Simulation summary

crystal	symmetry	system	method	remark	result
TaNb2As	I-4	-	PET-OMAD-S (machine-learned potential)	-	lowest optical phonon at the zone centre (negative if imaginary) 42.38 cm⁻¹
Ti3Sn intermetallic	Pm-3m	Cu-for-Ti substitution (CuTi), site fraction 1/24	r2SCAN meta-GGA	-	mean distance from the doped site to its 12 nearest neighbours 2.898 Å; change in volume per atom -0.855 %
Pt7PdGe3Si5	Pm	neutral Si vacancy (VSi) (site 3 of 5), supercell of 32 atoms	r2SCAN meta-GGA	-	density of states within about 0.4 eV of the Fermi level 0.226 states/eV per atom
sodium thallium iodide Na4TlI5	Immm	-	HSE06 hybrid DFT	-	calculated widest gap near the Fermi level 3.832 eV; calculated gap between filled and empty levels 3.832 eV
thallium silver hydride Tl3AgH4	Imm2	-	GGA-PBEsol	-	energy of formation 0.28 eV/atom
scandium bismuth oxide ScBiO3	Pnma	(100) slab, 11.7 Å thick	DFT-LDA	doubtful: it includes the strain energy of another functional's geometry	surface energy 1.24 J/m2
Co2PtNi8	C2/m	(100) surface, 12.3 Å film	GGA-PBEsol	-	mean distance to the nearest neighbour 2.396 Å; distance between the film's outermost nuclei 11.40 Å; shortest distance between two atoms 2.314 Å
2H delafossite YCuO2	-	(11-20) slab, 8.8 Å thick	vdW-DF3-opt1	-	electron affinity 2.15 eV
zirconium molybdenum carbide Zr2Mo2C3	P-1	Cl-for-C substitution (ClC) (next to 3 Mo and 3 Zr), site fraction 1/15	DFT-LDA	doubtful: it includes the strain energy of another functional's geometry	substitution energy 2.06 eV
Cu2SnS2Se	Cmc2_1	-	PET-OMAD-S (machine-learned potential)	-	elastic Debye temperature 257.7 K
Ga2Al3As3Sb2	I-4m2	(100) slab, 8.3 Å thick	HSE06 hybrid DFT	-	calculated band gap 1.34 eV
WMoAl2N4	P3m1	-	GGA-PBEsol	-	bulk modulus 246 GPa
titanium manganese silicide Ti2Mn3Si	P6_3/mmc	-	GGA-PBEsol	-	elastic constant C33 388.8 GPa; elastic constant C44 100.0 GPa; Poisson's ratio (Hill average) 0.291; longitudinal speed of sound in a polycrystal 7.595 km/s; transverse speed of sound in a polycrystal 4.121 km/s; elastic Debye temperature 592.0 K
Na3InP2O8	C2/m	Ge-for-P substitution (GeP), site fraction 1/8	GW (G0W0 from r2SCAN)	-	calculated widest gap near the Fermi level 3.294 eV; calculated gap between filled and empty levels 2.799 eV
HfRhPtZn	I-4m2	Ni substituting for Pt, 1 in 8	HISS	-	density of states within about 0.4 eV of the Fermi level 0.220 states/eV per atom
AgZn4 intermetallic	I4/m	(110) slab, 8.7 Å thick	r2SCAN meta-GGA	doubtful	density of states within about 0.2 eV of the Fermi level 0.266 states/eV per atom
strontium magnesium fluoride SrMg2F6	P-31m	(10-11) slab, 13.6 Å thick	GGA-PBEsol	-	mean distance to the nearest neighbour 2.012 Å; distance between the film's outermost nuclei 12.47 Å; shortest distance between two atoms 1.906 Å
manganese cobalt germanide MnCo2Ge	Cmmm	-	PBEsol+DMFT	-	largest lasting moment of a d shell in the paramagnet 3.375 μB; largest instantaneous moment of a d shell 3.559 μB
Co2Pt3Cu intermetallic	P4/mmm	(101) slab, 10.4 Å thick	r2SCAN meta-GGA	-	surface energy 2.05 J/m2
α-MoB2	P6/mmm	Lu substituting for Mo, 12.5% Lu	GGA-PBEsol	-	density of states within about 0.4 eV of the Fermi level 0.429 states/eV per atom
potassium calcium tin oxide K2CaSnO4	P2/m	-	r2SCANh	-	calculated widest gap near the Fermi level 3.526 eV; calculated gap between filled and empty levels 3.526 eV
LaMnFeSi2	I-4m2	-	r2SCAN meta-GGA	-	density of states within about 0.2 eV of the Fermi level 0.592 states/eV per atom; spin polarisation near the Fermi level -39.25 %; largest spin moment on one atom 3.597 μB
CrCo5 intermetallic	C2/m	-	GGA-PBEsol	doubtful	longitudinal speed of sound in a polycrystal 6.545 km/s; transverse speed of sound in a polycrystal 3.782 km/s; elastic Debye temperature 574.4 K
YSc2N3	P4/nmm	-	HSE06 hybrid DFT	-	lattice constant a 3.291 Å; lattice constant c 13.85 Å; density 4.888 g/cm³; mean distance to the nearest neighbour 2.238 Å; shortest distance between two atoms 2.192 Å
palladium copper germanide Pd6Cu2Ge	P-62m	(10-10) slab, 6.3 Å thick	HSE03	doubtful	work function 4.68 eV
Fe2AgAl3 intermetallic	P4/mmm	-	GGA-PBEsol	-	elastic constant C13 117.9 GPa; elastic constant C33 166.1 GPa; elastic constant C44 89.92 GPa; largest spin moment on one atom 0.421 μB; Poisson's ratio (Hill average) 0.289; longitudinal speed of sound in a polycrystal 6.207 km/s
strontium zinc aluminum silicide SrZn2AlSi	I4mm	neutral Sr vacancy (VSr), supercell of 25 atoms	OFR2	-	density of states within about 0.4 eV of the Fermi level 0.295 states/eV per atom
BeLa3CrS7	P63	neutral La vacancy, 24-atom cell	r2SCAN meta-GGA	not the ground state; doubtful: the moment doesn't fit the electron count, so bands are partly filled on this k-mesh	net spin moment of the cell 7.519 μB; largest spin moment on one atom 2.765 μB
InGa2AlAs4	I-42m	Pb substituting for Ga, 1 in 10	r2SCAN meta-GGA	-	substitution energy 1.69 eV
PtCo2NiIrAl5	Cm	-	r2SCAN meta-GGA	doubtful	volume 12.7 Å³/atom
TaIr2 intermetallic	I4_1/amd	(101) slab, 7.7 Å thick	HSE06 hybrid DFT	doubtful: it includes the strain energy of another functional's geometry	surface energy 3.54 J/m2
TiCoGa2 intermetallic	Cmcm	(001) slab, 12.3 Å thick	r2SCAN meta-GGA	-	surface energy 1.93 J/m2